First-principles data

Calculations on ordered In0.5Ga0.5Se (space group P-3m1) (+2.4% biaxial strain in the (0001) plane) with PBE+D3(BJ) yield a lattice constant a of 3.987 Å, a lattice constant c of 16.15 Å, a density of 5.117 g/cm³, a mean distance to the nearest neighbour of 2.592 Å, a shortest distance from Ga to its first shell of neighbours of 2.546 Å and a longest distance from Ga to its first shell of neighbours of 2.629 Å.